Calculated properties

crystal & space group & system & theory & result \\
\hline
sulvanite Cu3VS4 & P-43m & - & DFT-HSE06 & optical permittivity ε_opt 5.98; refractive index n 2.44; birefringence Δn 0.000; sub-gap reflectivity R 0.176; electronic polarizability volume 23.1 Å³ per formula unit \\
Cu4 P10 Sn1 & R3m & at 300 kelvin & DFT-r2SCAN & frequency ω at which the normalized cumulative κ_L of 100 nm grains reaches 50% 127 1/cm; frequency ω at which the normalized cumulative κ_L of 100 nm grains reaches 90% 178 1/cm \\